{"compound": "Pb2NbIrO6", "space_group": "No. 225", "method": "r²SCAN", "VRH Poisson's ratio": 0.402, "longitudinal sound velocity vl (polycrystalline) [km/s]": 5.007, "polycrystalline shear wave velocity [km/s]": 2.027, "θD from elastic constants [K]": 291.0}
{"compound": "BaCuZn3", "space_group": "No. 221", "method": "SG4", "VRH Poisson's ratio": 0.272, "longitudinal sound velocity vl (polycrystalline) [km/s]": 3.841, "polycrystalline shear wave velocity [km/s]": 2.149, "θD from elastic constants [K]": 257.0}
{"compound": "Ba4Co", "space_group": "No. 221", "method": "r²SCAN", "VRH Poisson's ratio": 0.206, "longitudinal sound velocity vl (polycrystalline) [km/s]": 2.230, "polycrystalline shear wave velocity [km/s]": 1.357, "θD from elastic constants [K]": 122.7}
{"compound": "LiBa2O6I", "space_group": "Fm-3m", "method": "BEEF-vdW", "VRH Poisson's ratio": 0.270, "longitudinal sound velocity vl (polycrystalline) [km/s]": 4.736, "polycrystalline shear wave velocity [km/s]": 2.659, "θD from elastic constants [K]": 363.5}
{"compound": "vacancy-ordered double perovskite Cs2PtBr6", "method": "GGA-PBEsol", "VRH Poisson's ratio": 0.255, "longitudinal sound velocity vl (polycrystalline) [km/s]": 1.946, "polycrystalline shear wave velocity [km/s]": 1.117, "θD from elastic constants [K]": 114.8}
{"compound": "Ta7Ni", "space_group": "Im-3m", "method": "GGA-PBEsol", "VRH Poisson's ratio": 0.362, "longitudinal sound velocity vl (polycrystalline) [km/s]": 4.223, "polycrystalline shear wave velocity [km/s]": 1.964, "θD from elastic constants [K]": 257.4}
{"compound": "zincblende ZnPo", "method": "HSE", "VRH Poisson's ratio": 0.295, "longitudinal sound velocity vl (polycrystalline) [km/s]": 3.053, "polycrystalline shear wave velocity [km/s]": 1.647, "θD from elastic constants [K]": 172.3}
{"compound": "PbS", "space_group": "No. 139", "method": "r²SCAN+rVV10", "remark": "doubtful: two programs disagree under rev-vdW-DF2", "VRH Poisson's ratio": 0.270, "lab value": "PbS (galena, Fm-3m): Poisson's ratio = 0.28 (isotropic mean value for mineral)"}
{"compound": "Cs2KIrO6", "space_group": "No. 225", "method": "DFT-LDA", "VRH Poisson's ratio": 0.294, "longitudinal sound velocity vl (polycrystalline) [km/s]": 3.967, "polycrystalline shear wave velocity [km/s]": 2.143, "θD from elastic constants [K]": 279.3}
{"compound": "LaMg5", "space_group": "No. 216", "method": "GGA-PBEsol", "VRH Poisson's ratio": 0.310, "longitudinal sound velocity vl (polycrystalline) [km/s]": 4.521, "polycrystalline shear wave velocity [km/s]": 2.370, "θD from elastic constants [K]": 268.2}
{"compound": "Cs2CeCl6", "space_group": "Fm-3m", "method": "GGA-PBEsol", "VRH Poisson's ratio": 0.294, "longitudinal sound velocity vl (polycrystalline) [km/s]": 2.180, "polycrystalline shear wave velocity [km/s]": 1.177, "θD from elastic constants [K]": 122.3}
{"compound": "Cs2PdF6", "space_group": "No. 225", "method": "GGA-PBEsol", "VRH Poisson's ratio": 0.319, "longitudinal sound velocity vl (polycrystalline) [km/s]": 2.436, "polycrystalline shear wave velocity [km/s]": 1.257, "θD from elastic constants [K]": 154.8}
{"compound": "Zr2MoGe2", "space_group": "P4/mbm", "method": "GGA-PBEsol", "VRH Poisson's ratio": 0.257}
{"compound": "BaInO3", "space_group": "No. 221", "method": "r²SCAN", "VRH Poisson's ratio": 0.295, "longitudinal sound velocity vl (polycrystalline) [km/s]": 5.336, "polycrystalline shear wave velocity [km/s]": 2.877, "θD from elastic constants [K]": 387.1}
{"compound": "cubic ZnSe", "method": "WC", "VRH Poisson's ratio": 0.312, "longitudinal sound velocity vl (polycrystalline) [km/s]": 4.412, "polycrystalline shear wave velocity [km/s]": 2.305, "θD from elastic constants [K]": 272.8, "lab value": "Poisson's ratio = 0.28 (polycrystal, CVD), longitudinal speed of sound = 4.27 km/s (298 K), transverse speed of sound = 2.46 km/s, Debye temperature = 276 K"}
{"compound": "pyrite-type MgSe2", "method": "rev-vdW-DF2", "VRH Poisson's ratio": 0.256, "longitudinal sound velocity vl (polycrystalline) [km/s]": 4.603, "polycrystalline shear wave velocity [km/s]": 2.637, "θD from elastic constants [K]": 308.9}
{"compound": "SrGeS3", "space_group": "No. 221", "method": "vdW-DF2", "VRH Poisson's ratio": 0.305, "longitudinal sound velocity vl (polycrystalline) [km/s]": 4.663, "polycrystalline shear wave velocity [km/s]": 2.469, "θD from elastic constants [K]": 279.6}
{"compound": "Tl2WBr6", "space_group": "No. 225", "method": "GGA-PBEsol", "VRH Poisson's ratio": 0.316, "longitudinal sound velocity vl (polycrystalline) [km/s]": 2.209, "polycrystalline shear wave velocity [km/s]": 1.147, "θD from elastic constants [K]": 124.6}
{"compound": "Cs2NaInBr6", "space_group": "No. 225", "method": "BEEF-vdW", "VRH Poisson's ratio": 0.256, "longitudinal sound velocity vl (polycrystalline) [km/s]": 2.652, "polycrystalline shear wave velocity [km/s]": 1.518, "θD from elastic constants [K]": 149.9}
{"compound": "MgNbOsAl", "space_group": "No. 216", "method": "vdW-DF", "VRH Poisson's ratio": 0.312, "longitudinal sound velocity vl (polycrystalline) [km/s]": 5.413, "polycrystalline shear wave velocity [km/s]": 2.827, "θD from elastic constants [K]": 372.0}
{"compound": "Rn", "space_group": "No. 225", "system": "started as fcc", "method": "BEEF-vdW", "VRH Poisson's ratio": 0.311}
{"compound": "Cs2NpCl6", "space_group": "No. 225", "method": "GGA-PBEsol", "VRH Poisson's ratio": 0.298, "longitudinal sound velocity vl (polycrystalline) [km/s]": 2.017, "polycrystalline shear wave velocity [km/s]": 1.082, "θD from elastic constants [K]": 113.0}
{"compound": "NaBa2O6I", "space_group": "Fm-3m", "method": "BEEF-vdW", "VRH Poisson's ratio": 0.238, "longitudinal sound velocity vl (polycrystalline) [km/s]": 4.930, "polycrystalline shear wave velocity [km/s]": 2.890, "θD from elastic constants [K]": 385.6}
{"compound": "Rb2MgZnF6", "space_group": "No. 225", "method": "GGA-PBEsol", "VRH Poisson's ratio": 0.272, "longitudinal sound velocity vl (polycrystalline) [km/s]": 5.328, "polycrystalline shear wave velocity [km/s]": 2.981, "θD from elastic constants [K]": 413.8}